Computed values

Q: What does DFT-PBEsol give for monoclinic CoAl<sub>2</sub>Si<sub>2</sub>(010) in No. 12 (7.3 Å slab)?
A: The E<sub>vac</sub> − E<sub>F</sub> is 4.75 eV.

Task: estimate the EV93 result for trigonal SrLaAg<sub>2</sub>Ge<sub>2</sub>(11-20) in No. 164 (6.8 Å slab).
Answer: electronic density of states near the Fermi level (within about 0.2 eV) 0.726 states/eV per atom

Q: What does DFT (r2SCAN) give for orthorhombic caesium tetrafluoroborate(010) in No. 62 (8.7 Å slab)?
A: The surface energy γ is 0.17 J m-2.

Task: estimate the hybrid DFT (HSE06) result for rhombohedral BeZn<sub>3</sub>Se<sub>3</sub>S in No. 160.
Answer: formation energy -0.90 eV atom⁻¹

Q: What does MVS give for orthorhombic ScAl<sub>2</sub> in No. 65?
A: The electronic density of states near the Fermi level (within about 0.4 eV) is 0.346 states/eV per atom.

Task: estimate the GAM result for neutral V<sub>Tl</sub> in tetragonal thallium periodate in No. 88 (24-atom supercell, elemental reference states).
Answer: formation energy E<sub>f</sub> 3.87 eV

Q: What does DFT-PBEsol give for tetragonal hafnia?
A: The calculated bandgap is 4.57 eV.
Measurements on HfO2 (monoclinic, P21/c) find a band gap of 6.0 eV (approximate).

Task: estimate the hybrid DFT (HSE06) result for Mn substituting for Cu (next to 10 Cu and 2 In) in Cu7In in Fm-3m (1 in 28) (remark: doubtful: it includes the strain energy of another functional's geometry).
Answer: ΔE<sub>sub</sub> 0.10 eV

Q: What does DFT (r2SCAN) give for Pb substituting for Zn in Cu2ZnSiS4 in Pmn21 (1 in 4)?
A: The a-axis length is 7.566 Å, the cell length b is 6.382 Å, the c-axis lattice parameter is 6.154 Å, the mean dopant–neighbour distance over the 4 closest atoms is 2.779 Å and the relative change in mean atomic volume is 3.660 %.

Task: estimate the MS1 result for neutral Ga<sub>La</sub> in tetragonal La<sub>2</sub>GaAl<sub>7</sub> in No. 115 (calculated in a cell of 30 atoms).
Answer: electronic density of states near the Fermi level (within about 0.4 eV) 0.415 states/eV per atom

Q: What does r2SCAN+rVV10 give for Zr<sub>V</sub> in tetragonal V<sub>2</sub>Ru<sub>3</sub> in No. 139 (substitution level 1/10)?
A: The electronic density of states near the Fermi level (within about 0.4 eV) is 0.785 states/eV per atom.

Task: estimate the BEEF-vdW result for Sn substituting for Al (site 2 of 2) in Ti4CuAl3 in P4/mmm (1 in 12) (remark: doubtful: it includes the strain energy of another functional's geometry).
Answer: ΔE<sub>sub</sub> 0.40 eV

Task: estimate the PBEsol+DMFT result for Zn<sub>Cr</sub> (site 2 of 2) in rhombohedral RhCr<sub>3</sub>S<sub>6</sub> in No. 148 (substitution level 1/9).
Answer: highest long-lived on-site d-electron moment in the paramagnetic (PM) phase 2.914 Bohr magnetons and largest instantaneous d-shell magnetic moment 3.185 Bohr magnetons

Q: What does DFT-PBEsol give for neutral V<sub>In</sub> (site 1 of 4) in orthorhombic In<sub>4</sub>Ga<sub>2</sub>PAs<sub>5</sub> in No. 25 (24-atom supercell, elemental reference states)?
A: The formation energy E<sub>f</sub> is 3.30 eV.

Task: estimate the DFT (r2SCAN) result for hexagonal Sc<sub>2</sub>TeSe(11-20) in No. 187 (5.8 Å slab).
Answer: electronic density of states near the Fermi level (within about 0.2 eV) 0.681 states/eV per atom

Task: estimate the DFT (r2SCAN) result for tetragonal InAl<sub>8</sub>(100) in No. 139 (8.8 Å slab) (remark: doubtful: it includes the strain energy of another functional's geometry).
Answer: surface energy γ 0.84 J m-2